DFT results

According to PBEsol, the S adatom on the (110) surface of Mo (Im-3m, #229) (S adsorbed at the step of unreconstructed (5 4 -1) (step line along [1-11], 11.5 Å terraces), one per 8.1 Å of step, bonded to 1 Mo of the terrace, 1 Mo of the step edge and 2 Mo of the step foot) (remark: not checked against measurements) has an energy relative to the most stable terrace site of 0.09 eV.